{"compound": "Zr2AlSi2", "space_group": "C2/c", "system": "(010) surface, 7.8 Å film", "method": "DFT-PBEsol", "D(E) averaged from about 0.2 eV below to about 0.2 eV above EF [states/eV per atom]": 0.526}
{"compound": "NiTa2Se6", "system": "2D sheet", "method": "DFT-r2SCAN", "vacuum work function [eV]": 5.20}
{"compound": "ScZn2", "space_group": "P6_3/mmc", "system": "(10-10) surface, 4.5 Å film", "method": "r²SCAN+rVV10", "D(E) averaged from about 0.2 eV below to about 0.2 eV above EF [states/eV per atom]": 0.856}
{"compound": "In8Te2Se3S3", "system": "neutral antisite selenium on the indium sublattice (SeIn) (site 7 of 8) in a sheet, 32-atom cell", "method": "vdW-DF2", "remark": "doubtful: the cell, or its vacuum, may be too small for this result", "theoretical largest spacing between adjacent energy levels near the Fermi level [eV]": 0.315, "theoretical gap between the highest occupied and lowest unoccupied levels [eV]": 0.315}